Calculated properties

compound	symmetry	method	remark	energy of mixing from Mg2ZrTiO6 and Mg2HfTiO6 in the R3 structure [meV/atom]
Mg4HfZrTi2O12	#146	HSE06 hybrid DFT	doubtful: it includes the strain energy of another functional's geometry	0.540